Relaxed structures from a DFT study of N on O's site next to O on N's site in Si2N2O (Cmc21)

They can include metastable forms and reference structures, such as a clean host or a free molecule. Learned potentials proposed many of the starting structures, and made any amorphous part.

A periodic cell (64 N, 32 O and 64 Si atoms, charge -2), relaxed in DD-r2SCAN (31.1% exact exchange):
160
Lattice="-4.4162 -8.2106 -9.6588 4.4162 8.2106 -9.6588 13.2486 2.7369 0" pbc="T T T"
N 1.93 -0.681 -17.674
N 6.362 2.055 -17.657
N 11.309 2.066 -17.656
O 13.239 3.876 -17.172
O 8.837 1.133 -17.127
Si 1.558 0.827 -16.919
Si 7.271 0.821 -16.9
Si 10.405 0.823 -16.899
Si 11.675 3.573 -16.907
N 2.465 -2.079 -15.28
N 1.944 0.68 -15.281
N 11.309 3.43 -15.251
N 6.888 0.679 -15.24
N 10.791 0.688 -15.243
N 2.472 3.395 -15.224
N 6.344 3.409 -15.241
O 0.018 -1.113 -14.705
O 8.841 -1.109 -14.706
O 4.403 1.6 -14.685
O 8.817 4.333 -14.743
Si 1.602 -0.81 -14.507
Si 7.27 -0.815 -14.481
Si 10.413 -0.801 -14.477
Si 5.966 1.912 -14.479
Si 11.699 1.939 -14.486
Si 10.379 4.645 -14.469
Si 7.256 4.661 -14.508
Si 2.819 1.884 -14.418
N 2.12 -0.627 -12.934
N 11.261 2.108 -12.863
N 2.483 -3.412 -12.834
N 6.361 -3.405 -12.821
N 6.895 -0.669 -12.819
N 10.8 -0.656 -12.82
N 2.417 2 -12.781
N 6.396 2.061 -12.827
N 6.878 4.802 -12.838
N 10.704 4.777 -12.8
N 15.189 7.517 -12.816
O 13.196 4.108 -12.549
O 0.013 -4.367 -12.322
O 4.401 3.821 -12.321
O 8.819 6.634 -12.301
O 4.421 -1.653 -12.185
O 8.877 1.102 -12.204
Si -1.553 -4.645 -12.078
Si 1.581 -4.648 -12.077
Si 2.818 -1.893 -12.053
Si 7.299 0.825 -12.053
Si 2.82 3.482 -12.074
Si 5.968 3.552 -12.081
Si 11.746 3.564 -12.07
Si 7.259 6.298 -12.086
Si 10.381 6.28 -12.066
Si 5.992 -1.91 -12.047
Si 1.323 0.639 -11.989
Si 10.475 0.854 -12.033
O 0.281 -0.665 -11.319
N -1.921 -4.796 -10.415
N 1.951 -4.804 -10.415
N 6.859 -4.795 -10.407
N 2.316 -2.052 -10.419
N 6.436 -2.064 -10.402
N 6.889 0.675 -10.4
N 10.982 0.697 -10.405
N 2.51 3.432 -10.388
N 6.357 3.409 -10.418
N 11.414 3.431 -10.386
N 6.89 6.143 -10.42
N 10.762 6.149 -10.401
N 11.317 8.881 -10.411
N 15.176 8.892 -10.404
N 1.863 0.737 -10.346
O 0.009 -6.615 -9.891
O 4.388 -3.768 -9.916
O 8.898 -1.022 -9.89
O 4.413 1.605 -9.885
O 8.854 4.326 -9.916
O 4.407 7.098 -9.915
O 13.255 7.077 -9.885
Si 1.147 -0.798 -9.812
Si -1.557 -6.292 -9.664
Si 1.576 -6.296 -9.662
Si 2.8 -3.497 -9.674
Si 5.961 -3.537 -9.657
Si 10.484 -0.764 -9.657
Si 2.834 1.9 -9.653
Si 5.969 1.91 -9.658
Si 7.29 4.638 -9.677
Si 10.432 4.618 -9.662
Si 5.977 7.387 -9.674
Si 11.688 7.378 -9.659
Si 14.826 7.38 -9.656
Si 16.087 10.131 -9.661
Si 7.317 -0.808 -9.645
Si 12.021 1.93 -9.626
N -1.945 -6.147 -8.01
N 2.466 -3.414 -7.999
N 6.324 -3.41 -7.992
N 1.837 -0.687 -8.029
N 6.905 -0.687 -7.986
N 10.805 -0.667 -7.982
N 2.496 2.061 -7.975
N 6.36 2.056 -7.995
N 11.326 2.078 -7.978
N 6.913 4.786 -8.015
N 10.754 4.796 -7.986
N 11.317 7.532 -7.994
N 15.193 7.538 -7.99
O 0 -4.37 -7.476
O 4.385 -1.583 -7.493
O 8.841 1.123 -7.474
O 4.427 3.886 -7.47
O 8.832 6.625 -7.488
O 13.237 3.945 -7.441
Si 2.789 -1.87 -7.297
Si 1.549 0.802 -7.278
Si 7.268 6.293 -7.266
Si -1.565 -4.663 -7.222
Si 1.568 -4.652 -7.248
Si 5.942 -1.906 -7.241
Si 7.279 0.818 -7.239
Si 10.423 0.844 -7.248
Si 2.858 3.556 -7.241
Si 5.99 3.559 -7.249
Si 11.686 3.561 -7.233
Si 10.395 6.295 -7.247
N 2.468 -2.055 -5.601
N 6.327 -2.059 -5.576
N 1.931 0.682 -5.591
N 6.89 0.671 -5.579
N 10.761 0.673 -5.569
N 2.484 3.428 -5.574
N 6.367 3.407 -5.587
N 11.307 3.42 -5.562
N 10.773 6.158 -5.579
O -0.009 -1.133 -5.054
O 8.824 -1.134 -5.068
O 4.413 1.61 -5.059
O 8.835 4.354 -5.066
Si 1.559 -0.818 -4.849
Si 7.26 -0.835 -4.827
Si 10.394 -0.837 -4.82
Si 2.841 1.916 -4.84
Si 5.981 1.913 -4.829
Si 11.675 1.912 -4.825
Si 7.267 4.659 -4.833
Si 10.399 4.659 -4.822
N 1.928 -0.673 -3.176
N 6.886 -0.688 -3.163
N 2.466 2.067 -3.173
N 6.364 2.054 -3.169
N 11.305 2.057 -3.157
O 8.835 1.12 -2.653
O 13.24 3.87 -2.628
Si 1.561 0.825 -2.422
Si 7.27 0.81 -2.417
Si 10.401 0.802 -2.413
Si 11.672 3.558 -2.408
N 1.948 0.676 -0.762

A periodic cell (64 N, 32 O and 64 Si atoms, charge +1, net moment 1 μB), relaxed in r2SCAN:
160
Lattice="-4.4423 -8.2515 -9.7119 4.4423 8.2515 -9.7119 13.327 2.7505 0" pbc="T T T"
N 1.943 -0.678 -17.747
N 6.379 2.063 -17.748
N 11.391 2.069 -17.742
O 8.886 1.162 -17.246
O 13.324 3.915 -17.24
Si 1.568 0.834 -16.994
Si 7.318 0.832 -16.993
Si 10.456 0.831 -16.993
Si 11.755 3.582 -16.993
N 2.504 -2.063 -15.321
N 1.937 0.689 -15.32
N 6.946 0.681 -15.32
N 10.82 0.684 -15.313
N 2.508 3.442 -15.325
N 6.372 3.433 -15.32
N 11.383 3.434 -15.313
O -0.002 -1.174 -14.784
O 8.885 -1.165 -14.815
O 4.441 1.584 -14.828
O 8.873 4.337 -14.837
Si 1.571 -0.822 -14.566
Si 7.315 -0.83 -14.565
Si 10.455 -0.836 -14.57
Si 2.876 1.93 -14.579
Si 6.01 1.92 -14.57
Si 11.756 1.921 -14.569
Si 7.304 4.674 -14.572
Si 10.435 4.675 -14.588
N 2.504 -3.441 -12.893
N 6.379 -3.435 -12.892
N 1.972 -0.681 -12.894
N 6.937 -0.686 -12.894
N 10.821 -0.693 -12.891
N 2.534 2.089 -12.895
N 6.374 2.068 -12.894
N 11.344 2.064 -12.881
N 6.964 4.819 -12.892
N 10.759 4.82 -12.882
N 15.27 7.575 -12.893
N 13.325 3.828 -12.459
O 0.001 -4.337 -12.389
O 4.441 -1.597 -12.368
O 8.87 1.155 -12.388
O 4.458 3.942 -12.388
O 8.876 6.698 -12.363
Si 11.706 3.585 -12.21
Si -1.565 -4.681 -12.14
Si 1.57 -4.68 -12.138
Si 2.875 -1.94 -12.132
Si 6.013 -1.926 -12.133
Si 1.642 0.835 -12.138
Si 7.295 0.824 -12.14
Si 10.427 0.799 -12.146
Si 2.892 3.603 -12.135
Si 6.022 3.584 -12.142
Si 7.304 6.337 -12.139
Si 10.439 6.355 -12.142
N -1.934 -4.813 -10.464
N 1.94 -4.829 -10.464
N 6.943 -4.817 -10.46
N 2.466 -2.08 -10.466
N 6.387 -2.07 -10.461
N 2.005 0.686 -10.465
N 6.95 0.682 -10.463
N 10.816 0.693 -10.469
N 2.522 3.443 -10.462
N 6.394 3.432 -10.469
O 11.299 3.417 -10.481
N 6.95 6.185 -10.461
N 10.856 6.158 -10.474
N 11.382 8.92 -10.466
N 15.266 8.938 -10.461
O -0.002 -6.669 -9.961
O 4.437 -3.897 -9.967
O 8.886 -1.155 -9.964
O -0.014 -1.019 -10.006
O 4.463 1.603 -9.958
O 8.886 4.313 -9.982
O 4.443 7.089 -9.958
O 13.34 7.078 -9.965
Si -1.571 -6.331 -9.71
Si 1.568 -6.338 -9.709
Si 2.864 -3.587 -9.707
Si 6.009 -3.58 -9.708
Si 1.592 -0.805 -9.717
Si 7.312 -0.83 -9.709
Si 10.451 -0.84 -9.707
Si 2.9 1.936 -9.703
Si 6.029 1.924 -9.708
Si 11.753 1.873 -9.692
Si 7.3 4.673 -9.712
Si 10.404 4.723 -9.683
Si 6.012 7.426 -9.708
Si 11.779 7.424 -9.707
Si 14.91 7.426 -9.708
Si 16.201 10.175 -9.707
N 11.37 2.088 -8.056
N -1.944 -6.177 -8.038
N 2.504 -3.437 -8.034
N 6.373 -3.434 -8.031
N 1.926 -0.687 -8.039
N 6.949 -0.683 -8.034
N 10.834 -0.669 -8.042
N 2.513 2.07 -8.033
N 6.389 2.072 -8.035
N 6.955 4.817 -8.037
N 10.84 4.816 -8.049
N 11.397 7.565 -8.038
N 15.268 7.57 -8.031
O 0.001 -4.335 -7.545
O 4.437 -1.581 -7.533
O 8.883 1.168 -7.542
O 4.448 3.918 -7.536
O 13.331 3.913 -7.55
O 8.892 6.646 -7.549
Si -1.566 -4.668 -7.286
Si 1.569 -4.675 -7.284
Si 2.869 -1.923 -7.284
Si 6.007 -1.918 -7.285
Si 1.579 0.832 -7.284
Si 7.312 0.83 -7.282
Si 10.443 0.831 -7.28
Si 2.879 3.584 -7.279
Si 6.015 3.58 -7.281
Si 11.77 3.585 -7.272
Si 7.315 6.333 -7.283
Si 10.461 6.34 -7.277
N 2.498 -2.065 -5.61
N 6.377 -2.065 -5.606
N 1.935 0.685 -5.61
N 6.95 0.684 -5.607
N 10.823 0.69 -5.613
N 2.51 3.434 -5.606
N 6.38 3.434 -5.607
N 11.386 3.434 -5.612
N 10.828 6.179 -5.612
O -0.004 -1.158 -5.117
O 8.889 -1.161 -5.107
O 4.443 1.584 -5.11
O 8.883 4.343 -5.112
Si 1.565 -0.827 -4.857
Si 7.319 -0.827 -4.859
Si 10.459 -0.825 -4.855
Si 2.875 1.919 -4.855
Si 6.012 1.921 -4.856
Si 11.756 1.923 -4.85
Si 7.312 4.672 -4.856
Si 10.451 4.672 -4.851
N 1.926 -0.684 -3.181
N 6.954 -0.69 -3.181
N 2.507 2.062 -3.18
N 6.376 2.06 -3.18
N 11.388 2.071 -3.179
O 8.885 1.162 -2.675
O 13.324 3.919 -2.677
Si 1.565 0.83 -2.427
Si 7.316 0.829 -2.428
Si 10.456 0.834 -2.424
Si 11.756 3.582 -2.422
N 1.936 0.685 -0.752

A periodic cell (64 N, 32 O and 64 Si atoms, charge -2), relaxed in r2SCAN:
160
Lattice="-4.4423 -8.2515 -9.7119 4.4423 8.2515 -9.7119 13.327 2.7505 0" pbc="T T T"
N 1.934 -0.686 -17.767
N 6.392 2.064 -17.751
N 11.384 2.074 -17.75
O 13.318 3.912 -17.276
O 8.889 1.156 -17.231
Si 1.566 0.833 -17.011
Si 7.316 0.827 -16.992
Si 10.465 0.829 -16.991
Si 11.747 3.592 -17
N 2.488 -2.087 -15.361
N 1.947 0.686 -15.361
N 6.937 0.684 -15.321
N 10.847 0.693 -15.325
N 2.494 3.414 -15.305
N 6.374 3.428 -15.322
N 11.384 3.449 -15.332
O 0.018 -1.136 -14.793
O 8.893 -1.132 -14.796
O 4.429 1.591 -14.775
O 8.87 4.336 -14.832
Si 1.611 -0.816 -14.586
Si 7.315 -0.821 -14.56
Si 10.472 -0.807 -14.556
Si 5.999 1.92 -14.558
Si 11.769 1.946 -14.565
Si 7.302 4.682 -14.585
Si 2.837 1.893 -14.496
Si 10.439 4.666 -14.548
N 2.129 -0.631 -13.003
N 2.506 -3.432 -12.902
N 6.391 -3.424 -12.888
N 6.944 -0.675 -12.887
N 10.856 -0.661 -12.888
N 6.425 2.069 -12.894
N 11.33 2.118 -12.933
N 6.927 4.823 -12.905
N 10.761 4.8 -12.868
N 15.27 7.554 -12.884
N 2.436 2.009 -12.849
O 13.273 4.139 -12.62
O 0.013 -4.369 -12.4
O 4.426 3.857 -12.398
O 8.872 6.684 -12.378
O 4.449 -1.645 -12.26
O 8.928 1.124 -12.279
Si 7.303 6.331 -12.15
Si -1.56 -4.666 -12.143
Si 1.588 -4.669 -12.142
Si 2.838 -1.902 -12.118
Si 6.027 -1.919 -12.112
Si 1.33 0.645 -12.054
Si 7.343 0.83 -12.118
Si 10.534 0.859 -12.1
Si 2.838 3.501 -12.139
Si 6.001 3.572 -12.146
Si 11.814 3.584 -12.135
Si 10.441 6.314 -12.132
O 0.276 -0.678 -11.382
N -1.924 -4.818 -10.469
N 1.955 -4.827 -10.469
N 6.908 -4.818 -10.462
N 2.339 -2.06 -10.474
N 6.468 -2.073 -10.456
N 6.936 0.681 -10.454
N 11.04 0.703 -10.461
N 6.386 3.428 -10.472
N 6.938 6.175 -10.474
N 10.817 6.183 -10.455
N 11.392 8.927 -10.465
N 15.258 8.937 -10.458
N 1.869 0.741 -10.4
N 2.531 3.45 -10.443
N 11.482 3.451 -10.441
O 0.009 -6.667 -9.953
O 4.415 -3.805 -9.978
O 8.952 -1.043 -9.953
O 8.905 4.331 -9.977
O 4.433 7.115 -9.977
Si 1.153 -0.806 -9.862
O 4.439 1.595 -9.949
O 13.333 7.093 -9.949
Si -1.564 -6.325 -9.716
Si 1.583 -6.329 -9.714
Si 5.996 -3.558 -9.709
Si 2.819 -3.516 -9.725
Si 7.362 -0.814 -9.697
Si 10.546 -0.769 -9.709
Si 2.852 1.908 -9.705
Si 6.002 1.918 -9.71
Si 12.097 1.938 -9.682
Si 10.49 4.64 -9.713
Si 7.333 4.66 -9.729
Si 6.011 7.422 -9.725
Si 11.759 7.413 -9.711
Si 14.911 7.415 -9.709
Si 16.184 10.179 -9.713
N -1.948 -6.18 -8.05
N 1.844 -0.691 -8.067
N 6.96 4.808 -8.055
N 2.489 -3.432 -8.04
N 6.356 -3.43 -8.033
N 6.953 -0.692 -8.027
N 10.861 -0.671 -8.023
N 2.518 2.069 -8.016
N 6.389 2.064 -8.035
N 11.4 2.088 -8.019
N 10.811 4.818 -8.026
N 11.392 7.568 -8.034
N 15.275 7.572 -8.031
O 0 -4.373 -7.526
O 4.412 -1.575 -7.543
O 8.893 1.146 -7.525
O 4.452 3.922 -7.52
O 13.316 3.982 -7.49
O 8.885 6.675 -7.538
Si -1.573 -4.684 -7.261
Si 1.576 -4.673 -7.286
Si 2.809 -1.878 -7.334
Si 5.977 -1.915 -7.28
Si 1.557 0.807 -7.314
Si 7.324 0.824 -7.278
Si 10.483 0.852 -7.288
Si 2.876 3.574 -7.28
Si 6.023 3.578 -7.287
Si 11.757 3.581 -7.272
Si 7.313 6.325 -7.305
Si 10.455 6.328 -7.286
N 2.492 -2.063 -5.627
N 6.358 -2.067 -5.604
N 1.934 0.688 -5.617
N 6.938 0.676 -5.607
N 10.817 0.679 -5.597
N 2.506 3.446 -5.601
N 6.397 3.425 -5.614
N 11.384 3.439 -5.589
N 10.829 6.191 -5.606
O -0.008 -1.158 -5.09
O 8.876 -1.157 -5.105
O 4.44 1.6 -5.095
O 8.888 4.357 -5.103
Si 1.567 -0.824 -4.873
Si 7.305 -0.84 -4.852
Si 2.86 1.924 -4.865
Si 6.014 1.921 -4.855
Si 11.747 1.92 -4.851
Si 7.312 4.68 -4.859
Si 10.454 -0.842 -4.846
Si 10.459 4.68 -4.848
N 1.932 -0.678 -3.19
N 6.934 -0.693 -3.178
N 2.49 2.075 -3.187
N 6.394 2.063 -3.183
N 11.381 2.065 -3.172
O 8.887 1.144 -2.676
O 13.319 3.908 -2.651
Si 1.569 0.831 -2.434
Si 7.315 0.817 -2.429
Si 10.461 0.808 -2.425
Si 11.744 3.577 -2.421
N 1.952 0.681 -0.763
